Calculated properties

compound	system	theory	remark	quadrupole coupling C_Q of ¹⁷O [MHz]
a-InGaZnO4 obtained at a quenching rate of 3 K ps⁻¹	O atom (bonded to 2 In, 1 Ga and 1 Zn; 2.97 Å from the defect) at an O vacancy holding one H (charge -1; as H on metal; the missing O was bonded to 2 In and 1 Ga; nearest metals Ga at 1.7 Å, In at 1.8 Å, In at 2.2 Å, Ga at 3.3 Å and Zn at 3.5 Å)	HSE06 on r²SCAN geometries	such values missed their lab check; a learned potential made the glass; it may ionize in a larger cell; metals trap two of the electrons, and in HSE06 such forms are almost never as stable as charge +1; the sign means little, as η is near 1	2.68